{"compound": "gaseous WCl5(thf)⁻", "system": "triplet, anion of: pentachloro(tetrahydrofuran)tungsten", "method": "ωB97X-D3(BJ)", "maximum Hirshfeld Nα − Nβ on one Cl atom": 0.10, "Hirshfeld spin population on the tetrahydrofuran ligand": 0.03}